First-principles data

- sinoite (disilicon dinitride oxide), Pt on the Si site: DD-RSH-CAM distance between Pt and its nearest neighbor O in the -4 charge state 2.02 Å, off-center displacement of Pt (charge state -4) 0.83 Å
- zinc monoxide, Pt on the Zn site: DD-RSH-CAM distance between Pt and its nearest neighbor O in the 0 charge state 2.08 Å, off-center displacement of Pt (charge state 0) 0.35 Å, distance between Pt and its nearest neighbor O in the -1 charge state 2.02 Å, off-center displacement of Pt (charge state -1) 0.79 Å
- β-gallium sesquioxide in C2/m, interstitial Pt: r2SCAN (remark: this charge state isn't settled) distance between Pt and its nearest neighbor O in the +5 charge state 1.95 Å, distance between Pt and its nearest neighbor O in the +4 charge state 1.99 Å, distance between Pt and its nearest neighbor O in the +2 charge state 1.98 Å, distance between Pt and its nearest neighbor O in the 0 charge state 1.98 Å
- red copper oxide in Pn-3m, Pt on the Cu site: HSE06 distance between Pt and its nearest neighbor O in the +1 charge state 2.01 Å, off-center displacement of Pt (charge state +1) 0.01 Å, distance between Pt and its nearest neighbor O in the 0 charge state 2.02 Å, off-center displacement of Pt (charge state 0) 0.01 Å, distance between Pt and its nearest neighbor O in the -1 charge state 2.01 Å, off-center displacement of Pt (charge state -1) 0.01 Å